First-principles data

At the r²SCAN+rVV10//rev-vdW-DF2 level, the reaction TiI4* → TiI3* + I* on Al-terminated γ-TiAl(110) precovered with 8.8 H per nm² (simulation cell of 1.37 nm² in the surface plane) (remark: the same calculation in rev-vdW-DF2 missed its lab check on clean surfaces' barriers; the energy of spin polarization is rev-vdW-DF2's; the slab's lower magnetic state isn't used; DFT didn't follow the whole path) shows an activation energy (Ea) relative to the adsorbed reactant state of 0.25 eV and a TS energy vs. gas-phase reactant of -2.45 eV.